Simulation summary

At the r2SCAN level, Ba<sub>3</sub>ZrTiRuO<sub>9</sub> in Amm2, #38 shows an E<sub>form</sub> of -3.01 eV atom⁻¹.